First-principles data

At the DFT-PBEsol level, cubic VCr3 (Fm-3m) shows a DOS near EF (about ±0.4 eV) of 0.607 states/eV per atom, a Voigt–Reuss–Hill shear modulus of 109.9 GPa, a Young's modulus (Voigt–Reuss–Hill average) of 289.5 GPa, a highest zone-center phonon frequency of the computed cell of 332.9 cm^-1, a ΔE_mix vs. Im-3m V and Im-3m Cr of -68.67 meV per atom and a Hill-averaged Poisson ratio of 0.317.